DFT (r2SCAN) run on SnAlHf2 (#11) finished: electrons per atom (filled shells, Sn 5p) = 2.9, band centre from the Fermi level (filled shells, Sn 5p) = -3.35 eV
r²SCAN shifted to the HSE06 gap + spin-orbit coupling run on Ag2BiGaS4 (Pmn21) finished: refractive index at long wavelengths = 2.74, electronic permittivity = 7.52, refractive index at 589 nm = 3.50, birefringence at long wavelengths = 0.420, birefringence at 589 nm = 1.201, onset of direct absorption at 1 per μm = 1.98 eV
r²SCAN+rVV10 run on La3NTeSe (#11) finished: wavelength (dip in reflectance) = 620 nm, reflectance (dip in reflectance) = 15 %
DFT (r2SCAN) run on Pd2Au6Sn (P42/mnm) finished: states at the Fermi level = 0.35 per eV per atom
r²SCAN+rVV10 run on In2ZnCl2F2 (#12) finished: mean electron mass = 0.60 m_e
r²SCAN+rVV10 run on La6P3TeSe2 (#12) finished: absorption of a small sphere in water (400 to 700 nm) = 8.0 μm²/μm³, absorption of a small sphere in water (700 to 1350 nm) = 21 μm²/μm³
DFT (r2SCAN) run on PtTa8 (#69) finished: permittivity at 633 nm (ε1) = -7.1, permittivity at 633 nm (ε2) = 25
r²SCAN+U+rVV10 run on MnCoBr4 (#12) finished: quadrupole coupling size (Mn) = 4.22 MHz, highest NQR line (Mn) = 1.18 MHz